## amorphous InGaZnO4 with 6.9 OH/nm², band of the bend of OH bonded to Ga (mixed with the bend of OH bonded to two Zn; the higher in wavenumber of 2 such; one mode per cell) at the reacting site after the step O-H* + AlMe3 → O-AlMe2* + CH4, cell area 1.2 nm²
r²SCAN+rVV10 results
remark: one small patch, and a learned potential made the glass; the product may have lower forms
contrib. of named motion to band: 53 %

## clean (110) surface of tantalum, Cl atom (in Cl4W; bonded to W, and to 3 Ta of the surface; one of 4 alike) of the adsorbed product of the step WCl5 → WCl4* + Cl*, surface concentration Γ = 0.81 nm⁻²
r²SCAN+rVV10 results
remark: the product may have lower forms
Cl–W bond length: 2.49 Å
min. Cl-Ta bond length (to surface): 2.63 Å
longest Cl–Ta bond length to the surface: 2.80 Å
z coordinate relative to the highest non-hydrogen atom of the slab without adsorbate: 2.1 Å

## La(NCO)3⁺ → NCO⁺ + La(NCO)2 (gas phase)
ωB97M-V//ωB97X-D3(BJ) results
remark: not checked against measurements
ΔE_diss(0 K): 7.24 eV

## amorphous In-Ga oxide (In:Ga = 1:1), O atom (neighbours Ga at 1.87 Å (which has 4 O), Ga at 2.00 Å (5 O), In at 2.11 Å (4 O), In at 2.56 Å (5 O)), defect-free, quenched sample 5
r2SCAN results
remark: not checked against measurements; a learned potential made the glass
initial-state O 1s binding energy relative to the average for oxygen in the defect-free film: 0.47 eV

## a shorted capacitor of polar (Pca21) Hf0.5Zr0.5O2 (111) between Pt(111) electrodes, 6 cation planes thick, ordered alloy, fcc Pt strained to fit the film, abrupt single-domain model, polarization counted from cubic fluorite, with 1/2 O added for each outermost cation at its top interface, polarized away from the top interface, at the interface that the polarization points toward
r²SCAN+rVV10 results
remark: not checked against measurements; an electrode reconstructed
density of atomic contacts across the interface between film-side Zr and electrode-side Pt: 15.5 per nm²
smallest interatomic separation between film-side Zr and electrode-side Pt: 2.87 Å
average Zr(film)–Pt(electrode) contact distance: 3.35 Å

## reaction Rh(MeCp)(chd)* + O* → Rh(MeCp)* + cyclo[CH(O)CHCH2CH2CHCH]* on Rh(100), chd: 1,3-cyclohexadiene
rev-vdW-DF2 results
remark: this method missed its lab check; an adsorbed state has a lower form, perhaps behind a barrier; the path may rise further; only an estimate, as no saddle converged
activation barrier with respect to the separately adsorbed reactants: 0.66 eV

## amorphous indium zinc oxide with an atomic In:Zn ratio of 1:3, Zn atom (bonded to 4 O; 2.58 Å from the defect) at interstitial H (charge +1; as a hydroxyl; nearest metals Zn at 2.4 Å, Zn at 2.4 Å, Zn at 2.6 Å, Zn at 2.6 Å and In at 2.6 Å)
r2SCAN results
remark: such values missed their lab check; a learned potential made the glass
C_Q(⁶⁷Zn): 23.6 MHz
asymmetry parameter of the nuclear quadrupole interaction: 0.39

## the reaction Al(CH3)Cl* → AlCl* + CH3* on Al-terminated D023-ZrAl3(110)
harmonic transition-state theory on rev-vdW-DF2 results
remark: this method missed its lab check on barriers
log10 of the forward rate constant in s⁻¹ at 200 °C: 8.0
log10 of the forward rate constant in s⁻¹ at 300 °C: 8.7
log10 of the forward rate constant in s⁻¹ at 400 °C: 9.2
log₁₀(k_−1/s⁻¹), reverse step, per site with θ = 1 for each reacting adsorbate, T = 300 °C: 12.0

## ZnSe (space group F-43m) doped with Li to 1.4×10²¹ cm⁻³ (6.25% substitution of Zn), periodic dopants in the neutral charge state, lattice vectors of the r2SCAN-relaxed undoped host, spin-orbit effects omitted
LAK on r²SCAN geometries results
remark: not checked against measurements
hole Fermi energy (E_v − E_F) with the acceptors replaced by host atoms and their holes compensated by jellium: 0.219 eV

## α-cristobalite SiO2(101) with 4.9 single Si-OH groups per nm², reaction O-Co(iPr-amd)* + H2O → O-Co(OH)* + HiPr-amd (co-reactant's ligand exchange; following O-H* + Co(iPr-amd)2 → O-Co(iPr-amd)* + HiPr-amd; the grafted Co is bonded to one O and one OH of the surface; iPr-amd = N,N'-diisopropylacetamidinato), 1.63 nm² surface cell
r²SCAN+rVV10 results
remark: not checked against measurements; the reference surface isn't in its lowest form; the reference surface relaxed to a lower form
adsorption energy before reaction, E(adsorbed) − E(separated): -0.84 eV
energy of reaction between isolated reactants and isolated products: 0.95 eV
E(separated products, best site found) − E(separated reactants): 0.54 eV
reaction energy ΔE, separated reactants → adsorbed products (before desorption): -0.94 eV
desorption energy of the gas-phase product: 1.89 eV

## reaction SiH2I2* → SiH2I* + I* on Ni-terminated δ-Ni2Si(100) (b < a < c) with 22.9 Ni per nm² preadsorbed, surface cell area 1.05 nm²
harmonic transition-state theory on optB88-vdW//rev-vdW-DF2 results
remark: the same calculation in rev-vdW-DF2 missed its lab check on clean surfaces' barriers; an adsorbed state may be short-lived; the saddle is mainly another motion than the bond's breaking; further bonds break past the saddle
log₁₀(k_−1/s⁻¹), reverse step, per site with θ = 1 for each reacting adsorbate, T = 300 °C: -8.5

## reaction 7/4 TiI4(g) + 4 Si2Cl6(g) → TiSi(s) + 3/4 TiCl4(g) + 7 SiCl3I(g)
CCSD(T) with measured sublimation enthalpies and rev-vdW-DF2's formation energy of the solid results
enthalpy of reaction at 298 K: -0.17 eV

## the reaction Ru(C2H5)Cp(CO)2* → Ru(C2H5)Cp(CO)* + CO* on Ru(10-15) precovered with 8.9 O per nm², 1.69 nm² cell
harmonic transition-state theory on r²SCAN+rVV10//rev-vdW-DF2 results
remark: the same calculation in rev-vdW-DF2 missed its lab check on clean surfaces' barriers; the layer rearranges into a higher form than its reference, and a lower one may exist; the layer has a lower arrangement that the search missed; the barrier may be too high, as the path starts above the reactants' lowest state; the search may have missed a lower arrangement of the layer; may be too fast, as any rise to the separated fragments isn't counted
log10 of the forward rate constant in s⁻¹ at 200 °C: 3.4
log10 of the forward rate constant in s⁻¹ at 300 °C: 5.1
log10 of the forward rate constant in s⁻¹ at 400 °C: 6.2

## cubic SrTiO3, Pd_{Sr}
r2SCAN results
net atomic charge of Pd from Bader analysis, defect charge state +2: 1.39 e
net atomic charge of Pd from Bader analysis, defect charge state +1: 1.19 e
net atomic charge of Pd from Bader analysis, defect charge state 0: 0.81 e
net atomic charge of Pd from Bader analysis, defect charge state -1: 0.64 e
net atomic charge of Pd from Bader analysis, defect charge state -2: 0.29 e

## D1a WNi4
HSE06 results
remark: not checked against measurements; this method has a lower state, which isn't used
ballistic-limit conductance per cross-sectional area, current crossing the (001) plane: 0.798 ×10¹⁵ S/m²
ballistic-limit conductance per cross-sectional area, current crossing the (100) plane: 0.515 ×10¹⁵ S/m²
ballistic-limit conductance per cross-sectional area, current crossing the (110) plane: 0.517 ×10¹⁵ S/m²
ballistic-limit conductance per cross-sectional area, current crossing the (101) plane: 0.744 ×10¹⁵ S/m²
ballistic-limit conductance per cross-sectional area, current crossing the (111) plane: 0.714 ×10¹⁵ S/m²
orientation-averaged ballistic conductance per unit area: 0.630 ×10¹⁵ S/m²

## bare Mo(110), C atom (in C4H11NSi; bonded to 2 H, N and C) of reacted SiH3(NEt2) (split into C4H11NSi (on Mo) and 2 × H (on Mo)), coverage 0.89 per nm²
r²SCAN ΔSCF on r²SCAN+rVV10 geometries results
remark: not checked against measurements; other products may be lower
core-level C 1s binding-energy shift (relative to C bonded to 2 H, N and C in gaseous SiH3(NEt2), after adding the adsorbate-free surface's work function): -0.89 eV
initial-state part of the C 1s shift (relative to C bonded to 2 H, N and C in gaseous SiH3(NEt2), after adding the adsorbate-free surface's work function): 1.29 eV
final-state (screening) part of the C 1s shift (relative to C bonded to 2 H, N and C in gaseous SiH3(NEt2), after adding the adsorbate-free surface's work function): -2.18 eV

## amorphous 2:3:1 indium-gallium-zinc oxide, Ga atom (bonded to 4 O; 3.72 Å from the defect) at an O vacancy holding one H (charge +1; as H on metal; the missing O was bonded to 2 Ga and 1 Zn; nearest metals Ga at 1.7 Å, Zn at 2.2 Å, Ga at 2.2 Å, Zn at 2.8 Å and Ga at 3.2 Å)
HSE06 on r²SCAN geometries results
remark: such values missed their lab check; a learned potential made the glass; includes a lasting rearrangement of the glass
gallium-71 quadrupolar coupling C_Q: -16.8 MHz

## bare α-Al2O3(1-102), surface Al atom (bonded to 5 O, and to O of the adsorbate; 0.2 Å below the adsorbate-free surface's top heavy atom; Al-O 1.78 to 2.03 Å, Al-adsorbate O 1.81 Å) beside reacted acetylacetone (enol) (split into C5H7O2 (on Al) and H (on O)), coverage 0.82 per nm²
PBEsol ΔSCF on r²SCAN+rVV10 geometries results
remark: its calibration, in a metal, may not carry over; other products may be lower
E_B(Al 2p3/2) (adsorbate-free surface E_vac = 0, calibrated to one experimental line): 79.26 eV

## β-Si3N4(0001) covered with OH (6.0 nm⁻²) and NH (6.0 nm⁻²), band of the antisymmetric C-H stretch of CH3 bonded to N (the higher in wavenumber of 2 such; 3 modes per cell) at the reacting site after the step O-H* + Hf(NMe2)4 → O-Hf(NMe2)3* + HNMe2, cell area 1.5 nm²
r²SCAN+rVV10 results
remark: the product may have lower forms
mean bond distance of the stretching bonds: 1.092 Å
bond-parallel Cartesian force constant k_∥ between the two bonded atoms: 29.8 eV/Å²

## ferroelectric orthorhombic (Pca2_1) Hf0.5Zr0.5O2(001) sandwiched between RuAl(110) electrodes under short-circuit conditions, 8 cation planes thick, ordered alloy, CsCl-type RuAl strained to fit the film, abrupt single-domain model, polarization counted from cubic fluorite, with 1 O removed for each outermost cation at its top interface, polarized away from the top interface
RPBE on r²SCAN+rVV10 geometries results
remark: not checked against measurements; includes any change in the interface's reconstruction
formation energy of the O-deficient interface from the stoichiometric one, referenced to O2 at 0 K without correction: 3.04 eV per O removed

## N diffusion along the coincidence interface of Rh(111) with N-terminated TiN(111), matched at 16:13 surface cells, rotated by 13.9°, TiN strained by -0.4% and -0.4%
RPBE results
remark: the same calculation in r2SCAN missed its lab check; an idealized interface
sum of migration energy along [-101] and any defect formation energy: 1.28 eV
sum of migration energy along [1-21] and any defect formation energy: 1.28 eV
change in diffusion activation energy from bulk to boundary (direction of lowest activation energy): 0.15 eV
minimum Q_gb plus segregation energy, relative to lattice diffusion: -0.38 eV

## a 6-atom Cu cluster on Si(100)-(2×1), with one Cl on each dimer atom, lowest form found, unreacted with the surface
rev-vdW-DF2 results
remark: the same calculation in r2SCAN+rVV10 missed its lab check; an atom lies within the surface; includes the cost of raising sunken adatoms to the surface; a larger cell may hold a lower, longer shape; rests on an intact structure that is metastable against reacting with the surface; a cluster changed between flat and heaped in this method; the flat form isn't level
E_b/n relative to isolated adatoms (positive = attractive): 0.60 eV
reaction energy for cluster(N) → cluster(N−1) + isolated adatom, all adsorbed: 0.68 eV

## 2H-MoS2, C_{S}-C_{S} associate, 2H polytype, at the measured lattice, charge -1, D3h symmetry, local vibrational mode: the 3rd highest of 5, shared by the defect's C and C, 2-fold degenerate
r2SCAN results
harmonic vibrational wavenumber: 643 cm^-1
harmonic vibrational wavenumber (fewer displacements, as in the comparison of functionals): 645 cm^-1
harmonic LVM frequency ω of the doubly ¹³C-labeled defect (both ¹²C replaced): 618 cm^-1

## GeO2(110) (rutile, P4_2/mnm, clean surface), etch step CH3Cl(g) → CH3 (on 1 O) + Cl (on 1 Ge) (CH3Cl breaking its C-Cl bond), 1.07 nm² surface cell
rev-vdW-DF2//r²SCAN+rVV10 results
remark: not checked against measurements; sensitive to the slab's thickness
E_ads = E(surface + reactant) − E(surface) − E(reactant): -0.71 eV
product energy relative to the separated reactants: -1.41 eV